r2SCAN+rVV10 with independent particles and HSE06's gap predicts that InSiS3 (P1) has an Abbe number (ν_d) of 14.4, a polarization-dependent absorption edge shift of 0.05 eV, an ε_∞ (IPA) of 5.82, a photovoltaic efficiency limit for an absorber thickness of 500 nm of 0.9 % and an optical absorption coefficient α at 589 nm of 0.00 per μm.
r2SCAN with independent particles and HSE06's gap predicts that yttrium heptatantalate (YTa7O19) (P-6c2) has an Abbe number (ν_d) of 29.4, a polarization-dependent absorption edge shift of 0.21 eV, an ε_∞ (IPA) of 4.62, a photovoltaic efficiency limit for an absorber thickness of 500 nm of 0.0 % and an optical absorption coefficient α at 589 nm of 0.00 per μm.
r2SCAN with independent particles and HSE06's gap gives LiYMo2O8 (P-1) an Abbe number (ν_d) of 29.6, a polarization-dependent absorption edge shift of 0.16 eV, an ε_∞ (IPA) of 4.09, a photovoltaic efficiency limit for an absorber thickness of 500 nm of 0.0 % and an optical absorption coefficient α at 589 nm of 0.00 per μm.
r2SCAN with independent particles and HSE06's gap gives PbTiB2O6 (R-3) an Abbe number (ν_d) of 22.4, a polarization-dependent absorption edge shift of 0.03 eV, an ε_∞ (IPA) of 4.26, a photovoltaic efficiency limit for an absorber thickness of 500 nm of 0.0 % and an optical absorption coefficient α at 589 nm of 0.00 per μm.
r2SCAN with independent particles and HSE06's gap gives MgTa2O6 (P42/mnm) an Abbe number (ν_d) of 29.5, a polarization-dependent absorption edge shift of 0.02 eV, an ε_∞ (IPA) of 4.40, a photovoltaic efficiency limit for an absorber thickness of 500 nm of 0.0 % and an optical absorption coefficient α at 589 nm of 0.00 per μm.
r2SCAN with independent particles and HSE06's gap gives MoNa3O3F3 (R3) an Abbe number (ν_d) of 31.0, a polarization-dependent absorption edge shift of 0.17 eV, an ε_∞ (IPA) of 2.84, a photovoltaic efficiency limit for an absorber thickness of 500 nm of 0.0 % and an optical absorption coefficient α at 589 nm of 0.00 per μm.